DFT results

Within PBEsol, a bismuth-on-tantalum substitution in lanthanum orthotantalate (Cmc2_1, orthorhombic) (1 out of 4) (remark: doubtful: two programs disagree under PBEsol) is found to have an energy of substitution of 7.89 eV. A lead-on-bismuth substitution in Ti6PdBi (Pm-3, cubic) (1 out of 4) was studied in SCAN+rVV10 (remark: doubtful: it includes the strain energy of another functional's geometry), where its energy of substitution equals 0.02 eV. Within MACE-MPA-0+D3(BJ) (machine-learned potential), a rhenium-on-niobium substitution in cubic double perovskite strontium aluminum niobate (1 out of 4) is found to have an energy of substitution of 4.55 eV. An antimony-on-arsenic substitution in Ga4N2PAs (Amm2, orthorhombic) (1 out of 6) was studied in r2SCAN, where its energy of substitution equals 1.80 eV.